Simulation summary

Compound	Symmetry	Functional	Lowest ω<sub>opt</sub>(Γ) (< 0 if imaginary) [cm⁻¹]
InGaS2	P63mc	PET-OMat-S+D3(BJ) (machine-learned potential)	22.07